First-principles data

harmonic transition-state theory on rev-vdW-DF2 run on NH2* + O* → NH* + OH* step on the (10-11) surface of Ru (remark: this method missed its lab check on barriers; the barrier may be too low, as DFT didn't follow the whole path) finished: log10 of the forward rate constant in s⁻¹ (200 °C, per site at unit coverages) = 4.2, log10 of the forward rate constant in s⁻¹ (300 °C, per site at unit coverages) = 5.7, log10 of the forward rate constant in s⁻¹ (400 °C, per site at unit coverages) = 6.8, log10 of the backward rate constant in s⁻¹ (300 °C, per site at unit coverages) = 4.7
harmonic transition-state theory on r²SCAN+rVV10//rev-vdW-DF2 run on the reaction CH3CH2C(O)CHCHCCHCH* → CH3CH2C(O)CCHCCHCH* + H* on Mo(110) (remark: the same calculation in rev-vdW-DF2 missed its lab check on barriers) finished: log10 of the forward rate constant in s⁻¹ (200 °C) = 10.5, log10 of the forward rate constant in s⁻¹ (300 °C) = 11.0, log10 of the forward rate constant in s⁻¹ (400 °C) = 11.4, log10 of the backward rate constant in s⁻¹ (300 °C, per site at unit coverages) = 4.3